First-principles data

Calculations on ZnMg3S2Te2 (C2) with r²SCAN yield an electron effective mass of 0.21 m_e.

With PBEsol, we obtain for Sc6CuAuIn4 (I4/mmm) (remark: without LO-TO splitting) a highest zone-center phonon of 249 cm-1.

Calculations on Al3P2As (Imm2) (under 2 GPa pressure) with r²SCAN yield a volume of 20.8 Å³/atom.

With r²SCAN, we obtain for GaZnLa (Ima2) (lattice parameters set to LaZnAl values) an electron-phonon coupling constant λ of 0.284 and an electrons' mean free path at 300 K of 7.173 nm.

Calculations on AlZrC (P4/nmm) with RPA@r2SCAN yield a formation energy of -0.62 eV/atom.

With GW (G0W0 from r2SCAN), we obtain for CdSe (Cmc2_1) a computed band gap of 1.62 eV. In experiments on CdSe (hexagonal, P63mc), the band gap is 1.74 eV.

Calculations on Rb2InBiBr4Cl2 (P1) with HSE06 yield a mean distance from Br to its nearest neighbour of 2.874 Å.

Calculations on MoTiCN (P31m) with PBEsol yield a resistivity at 300 K of 93.8 μΩ cm.